{"formula": "isolated neutral S–La atom pair", "case": "lowest-energy state found, zero impact parameter, as a function of c.m. collision energy", "xc": "scalar-relativistic r2SCAN", "remark": "not checked against measurements", "turning-point distance for a collision energy of 300 eV [angstrom]": 0.837, "turning-point distance for a collision energy of 1000 eV [angstrom]": 0.581, "turning-point distance for a collision energy of 3000 eV [angstrom]": 0.3944}
{"formula": "Rh", "sg": "Fm-3m, cubic", "case": "free-standing (110) nanofilm (thickness 0.67 nm), slab of 5 atomic layers, ordered O adlayer (9.8 atoms/nm²) on the top surface, 300 K, transport along [1-10]", "xc": "RPBE on rescaled r2SCAN geometries", "remark": "not checked against measurements; functionals differ widely on its moments", "conductance per unit width in the ballistic limit [G₀/nm]": 12.6, "Sharvin conductance per unit area [×10¹⁵ S/m²]": 1.44, "per-area ballistic conductance ratio (G/A)/(G/A)_bulk": 0.636, "conductivity ratio σ/σ_bulk assuming equal, constant relaxation times": 0.351, "ballistic conductance ratio G/G_clean (same crystallographic direction)": 0.844}
{"formula": "β-Ga2O3", "sg": "C2/m, monoclinic", "case": "O interstitial next to Al incorporated on the Ga sublattice, charge state 0, Ga site with 6 O neighbours at 1.94–2.07 Å and O site with 3 Ga neighbours at 1.84–1.94 Å", "xc": "r2SCAN meta-GGA", "atoms-in-molecules (AIM) charge of one oxygen atom 0.9 Å from the defect's center [e]": -0.83, "atoms-in-molecules (AIM) charge of one oxygen atom 1.4 Å from the defect's center [e]": -0.68, "atoms-in-molecules (AIM) charge of one oxygen atom 2.0 Å from the defect's center [e]": -1.38, "atoms-in-molecules (AIM) charge of one oxygen atom 2.1 Å from the defect's center [e]": -1.39, "atoms-in-molecules (AIM) charge of one gallium atom 2.3 Å from the defect's center [e]": 1.98, "mean Bader charge per atom for 2 O atoms lying 2.6 Å from the defect center [e]": -1.38}
{"formula": "bare m-WO3(001) surface", "case": "ordered monolayer of the thiol C18H38S (R-SH → RS* + H*, R = octadecyl, H* on a surface anion), grafting density 3.69 molecules/nm², 2 per simulation cell", "xc": "r2SCAN+rVV10 on rev-vdW-DF2 geometries", "remark": "this kind of calculation missed its lab check; such changes were mostly too negative; protons moved, so the layer isn't quite the equation's product", "coating-induced work function change Δφ from the vacuum level shift under flat-band conditions [eV]": -1.86}
{"formula": "SiCH3* on Ru(0001)", "xc": "RPBE//rev-vdW-DF2", "remark": "the same calculation in rev-vdW-DF2 missed its lab check", "formation energy w.r.t. CH4(g) + SiH4(g) + H2(g) [eV]": -1.00}
{"formula": "Si", "case": "Mg substitutional, charge-state-specific ground-state geometry", "xc": "r2SCAN meta-GGA", "remark": "the spin is unsure", "V_rel (q = +1, E_F = VBM) [Å3]": 12.3, "trace of the relaxation volume tensor for q = +1, E_F at the CBM [Å3]": 9.4, "formation energy shift per percent of tensile biaxial (001) strain, q = +1, at E_F = E_V [meV/%]": -94, "strain derivative of the defect formation energy under uniaxial tension along [110], charge state +1, Fermi level at the VBM [meV/%]": -44}
{"formula": "atomic H adlayer on Cu(111)", "case": "slab area 0.9 × 10⁻¹⁴ cm² per cell", "xc": "RPBE//rev-vdW-DF2", "average formation energy per adsorbate with respect to H2 gas, 1.1 adsorbates/nm² [eV]": -0.09, "average formation energy per adsorbate with respect to H2 gas, 4.4 adsorbates/nm² [eV]": -0.08, "average formation energy per adsorbate with respect to H2 gas, 6.7 adsorbates/nm² [eV]": -0.08, "average formation energy per adsorbate with respect to H2 gas, 8.9 adsorbates/nm² [eV]": -0.06, "average formation energy per adsorbate with respect to H2 gas, 11.1 adsorbates/nm² [eV]": -0.06, "average formation energy per adsorbate with respect to H2 gas, 13.3 adsorbates/nm² [eV]": -0.07}
{"formula": "clean monoclinic ZrO2(-111) surface", "case": "surface Zr atom (bonded to 5 O, and to F of the adsorbate; 1.0 Å below the adsorbate-free surface's top heavy atom) beside reacted NF3 (split into NO (with O from the slab, with no bond to the surface) and 3 × F (on Zr)), surface coverage 0.75 nm⁻²", "xc": "r2SCAN on r2SCAN+rVV10 geometries", "remark": "other products may be lower", "ground-state Bader charge of Zr [e]": 2.66, "q_Bader(Zr) with the core hole (hole charge included) [e]": 2.71}
{"formula": "amorphous SiN:H network in which H makes up 20% of the atoms (Si44N62H26 cell)", "case": "one CH4 molecule, at one cell's bottleneck, in a ring of 9 Si and 9 N atoms, centred 1.72 Å from the nearest atom of the undisturbed glass, closest contact H to H 1.74 Å, at the transition state", "xc": "r2SCAN+rVV10", "remark": "the glass is a bond-switching model", "13th highest harmonic frequency of the guest (host atoms fixed) [cm^-1]": 380, "14th highest harmonic frequency of the guest (host atoms fixed) [cm^-1]": 270}
{"formula": "B4C", "sg": "Cm, monoclinic", "case": "Na in an interstitial position, using elemental reference phases for the atomic chemical potentials", "xc": "HSE06 hybrid DFT", "remark": "a lower state may be missing; not checked against measurements", "defect formation energy at mid-gap [eV]": 4.81, "equilibrium charge state for a mid-gap Fermi level [e]": 1, "E_f(q = +1, E_F = E_VBM) [eV]": 2.91}
{"formula": "Cu2O(100) with 5.6 bridging OH per nm² (a model of copper's native oxide), carrying the product of O-H* + Ru(PhEt)(Et-chd) → O-Ru(PhEt)(Et-chd·H)*", "case": "reaction Ru(PhEt)(Et-chd·H)* + H2 → RuH(PhEt)* + Et-chd·H2, A = 1.43 nm², P = 10 Pa", "xc": "transition-state theory on HSE06-D3(BJ)//r2SCAN+rVV10", "remark": "not checked against measurements; a lower path may exist; a spin crossing wasn't calculated; an unconfirmed saddle; its electronic state is in doubt; the path was followed in a higher electronic state; the saddle may be that of another motion; with estimated vibrations", "lg(k/s⁻¹) for the reaction starting from the adsorbed state, 250 °C": 1.6}
{"formula": "gas-phase dissociative electron attachment e⁻ + Se(NH2)(OiPr) → Se(OiPr)⁻ + NH2", "xc": "CCSD(T)//ωB97X-D3(BJ)", "remark": "not checked against measurements", "thermochemical threshold at 0 K [eV]": 0.71}
{"formula": "amorphous InGaZnO4 quenched at 270 K/ps", "case": "O atom (bonded to 2 In, 1 Ga and 1 Zn; 3.42 Å from the defect) at an O vacancy (charge +2; the missing O was bonded to 3 In; nearest metals In at 2.3 Å, In at 2.5 Å, In at 2.7 Å, In at 3.2 Å and Ga at 3.5 Å)", "xc": "r2SCAN meta-GGA", "remark": "such values missed their lab check; a learned potential made the glass", "nuclear quadrupole coupling constant C_Q of ¹⁷O [MHz]": -2.18, "quadrupolar asymmetry": 0.82}
{"formula": "amorphous InGaZnO_x (In/Ga/Zn molar ratio 5/1/6)", "case": "Zn atom (bonded to 5 O at 1.94 to 2.35 Å), quenched structure 1, no defects", "xc": "r2SCAN meta-GGA", "remark": "such values missed their lab check; a learned potential made the glass", "⁶⁷Zn NQCC (C_Q) [MHz]": -25.2, "quadrupolar asymmetry": 0.31}
{"formula": "a-In2O3", "case": "H atom (neighbours In at 1.84 Å (which has 6 O), In at 2.02 Å (6 O), In at 2.18 Å (5 O); nearest O at 2.36 and 2.38 Å) at interstitial H (charge -1; as H on metal; nearest metals In at 1.8 Å, In at 2.0 Å, In at 2.2 Å, In at 3.0 Å and In at 3.4 Å)", "xc": "HSE06 on r2SCAN geometries", "remark": "such values missed their lab check, which had only other elements; a learned potential made the glass; usually not the lowest form at this charge; includes a lasting rearrangement of the glass", "²H quadrupole coupling constant C_Q [MHz]": 0.047, "quadrupolar asymmetry": 0.84}
{"formula": "CoCl2(10-14) with a single extra CoCl2 formula unit", "case": "reaction Co(TMEDA)* + 2 Cl* → CoCl2(TMEDA)(g) (TMEDA = tetramethylethylenediamine) at the added Co atom (originally bonded to 4 Cl), periodic surface cell, 1.49 nm² in area", "xc": "ωB97M-V//r2SCAN+rVV10", "remark": "not checked against measurements", "E_des of the etch product [eV]": 1.88}